With RPBE, we obtain for Cu4Ge2Tm [P42/mnm, no. 136] (remark: +1.06 eV on another face) a DFT-RPBE adsorption energy of atomic hydrogen minus that of OH of 0.77 eV.
With RPBE, we obtain for Hf2Ta2Al3 [P6/mmm] (remark: +1.02 eV and +0.88 eV on other faces) a DFT-RPBE adsorption energy of atomic hydrogen minus that of OH of 0.70 eV.